Simulation summary

compound  space group  case  theory  result
YPd4AgHg  I-4m2  -  r2SCAN  magnetization M 0.00 μB per atom
LiLa4Tl3  Im-3m, cubic  -  r2SCAN  average volume per atom 31.0 Å3/atom
Na6BaHf2Ti6O20  R-3, rhombohedral  V_{O}[0], O-rich chemical potentials  r2SCAN+U  defect formation enthalpy ΔH_f 5.55 eV
CuScO3  Pnma, orthorhombic  -  r2SCAN  formation energy from the elements -2.19 eV atom⁻¹